(0001) face of alpha-quartz SiO2 bearing 9.7 geminal silanols per square nanometer, etch step (*O)2SiF2 + HCl(g) + NH3(g) → (*O)SiClF2 + *OH + NH3(g) (HCl breaking the Si-O back bond, with NH3 as the proton's relay), 1.44 nm² surface cell by HSE06-D3(BJ)//r2SCAN+rVV10 with a CCSD(T) cluster correction (remark: not checked against measurements; a proton is already shared or passed in the adsorbed state) → energy of co-adsorption of both molecules prior to reaction (exothermic negative) -1.35 eV